We ran r2SCAN on a solute Cl atom at the (111) pure twist boundary (Σ7 CSL) in fcc Cu (one solute atom per 1.16 nm²) (remark: not checked against measurements) and found that its FS segregation energy with the solute staying at the site exposed by cleavage, substitutional site in bulk Cu as zero (negative = bound) is -3.12 eV.